a-HfO$_2$ (6.7 OH/nm²), reaction [C2H2N3]* + Hf(NMe2)4 → NMe2* + [C2H2N3]Hf(NMe2)3* (Hf(NMe2)4 = tetrakis(dimethylamido)hafnium) at a full inhibitor layer of 1,2,4-triazole (bound by triazole + OH* → C2H2N3* + H2O; 4.2 per nm²), 1.19 nm² cell, gas at 10 Pa; transition-state theory on optB88-vdW//r²SCAN+rVV10 (remark: not checked against measurements; an unconfirmed saddle; one patch of a glass that a learned potential made; the product can fall back, so it assumes a further step that takes 1 s; with estimated vibrations); log10 of the net rate per site in s⁻¹, ignoring competing reactions (150 °C): -8.3; log10 of the net rate per site in s⁻¹, ignoring competing reactions (250 °C): -10.6; log10 of the net rate per site in s⁻¹, ignoring competing reactions (350 °C): -12.3